DFT results

tetragonal CaPtSiGe2(100) surface (space group I4mm, #107), film 17.4 angstroms in thickness; PBEsol; work function: 4.17 eV
LaRhAsO (space group P4/nmm), (100) surface, 6.1 Å film; r²SCAN; work function: 3.59 eV
monoclinic Ag5Cu3(100) surface (space group C2/m, #12), film 4.5 angstroms in thickness; PBEsol (remark: doubtful); work function: 4.39 eV
monoclinic Sr5Si4(010) surface (space group C2/m, #12), film 7.2 angstroms in thickness; HISS; work function: 3.21 eV
hexagonal HfCu2(11-20) surface (space group P6/mmm, #191), film 10.6 angstroms in thickness; PBEsol; work function: 4.35 eV
monoclinic Y2PtGa2(010) surface (space group C2/m, #12), film 6.4 angstroms in thickness; HSE06; work function: 3.82 eV
monoclinic WInO4(001) surface (space group P2_1/c, #14), film 8.0 angstroms in thickness; MS1; work function: 6.11 eV
La2AgSi, (010)-oriented film, about 9 Å thick, orientation given in the ordered crystal's axes, with lithium in place of the outermost silver; PBEsol; work function: 2.87 eV
trigonal Hf2Zr3N4(10-10) surface (space group P-3m1, #164), film 5.6 angstroms in thickness; HSE06; work function: 3.57 eV
trigonal SrMgCu2Zn2(11-20) surface (space group P-3m1, #164), film 4.3 angstroms in thickness; r²SCAN; work function: 3.62 eV
TiAg2Al, (110)-oriented film, ~8 Å thick, outermost Ti replaced by Ta; vdW-DF-C09; work function: 4.37 eV
La3Pt2Si4 (space group C2/m), (110) surface, 7.8 Å film; r²SCAN; work function: 3.44 eV